We ran SevenNet-l3i5+D3(BJ) (machine-learned potential) on Y<sub>3</sub>In<sub>3</sub>GaAlN<sub>8</sub> in C222 (remark: doubtful: the cell and its end members may not have kept one structure) and found that its energy of mixing from Y3In4AlN8 and Y3Ga4AlN8 in the C222 structure is 21.21 meV/atom.